At the r²SCAN+rVV10 level, La2PBr2 (P-3m1) shows a total magnetic moment per atom of 0.00 μB per atom.

According to r²SCAN+D4, BiRhS (Pca21) has a total magnetic moment per atom of 0.00 μB per atom.

According to DFT-r2SCAN, anti-Ruddlesden-Popper Sr4P2O (I4/mmm) has an optical dielectric constant calculated with r2SCAN of 6.33.

According to Boltzmann equation in r²SCAN, TlCa6Cl13 (R-3) (temperature: 300) has a BTE-calculated mean phonon thermal conductivity κph at room temperature using the r²SCAN functional of 0.52 W/m·K.

According to DFT-r2SCAN, Na5Li4Ta3S12 (Pmn21) (remark: without LO-TO splitting) has a highest optical phonon frequency at Γ of 452 cm^-1.

According to DFT-r2SCAN, ThRu3C (110) (Pm-3m) has a WF of 3.78 eV.

According to DFT-r2SCAN, LiCa3SnSb (Pmc21) has a mean atomic volume of 28.6 A^3/atom.

In experiments on AgSCN (thiocyanate, C2/c), the formation enthalpy is 21 kcal/mol (298 K). At the DFT-r2SCAN level, AgSCN (P63mc) shows a formation energy of 0.24 eV/atom.

When Ba(IO3)2 (C2/c) is measured, the formation enthalpy is -1027 kJ/mol (298 K). At the optB86b-vdW level, Ba(IO3)2 (Cm) shows a formation energy of -1.15 eV/atom.

According to DFT-PBEsol, perovskite CaNiH3 has an e-ph-limited resistivity at room temperature, minimised over current direction of 2.64 μΩ-cm, a maximum-to-minimum directional resistivity ratio of 1.00, a Ziman resistivity ρe-ph at T = 77 K of 0.14 μΩ-cm, a phonon-limited TCR at room temperature of 0.76 % per K, a Drude transport lifetime τtr at room temperature of 67.6 fs and a DFT-PBEsol intraband plasma frequency of 5.24 eV.

At the linear response in PBEsol level, RaAu2 (P6/mmm) shows an EPC constant λ of 0.26.

According to r²SCAN+rVV10, WOI4 (I4/m) has a crystal density of 6.34 g/cm3, a formation energy with respect to competing phases of -7 meV/atom and an energy of cohesion of 3.49 eV/atom.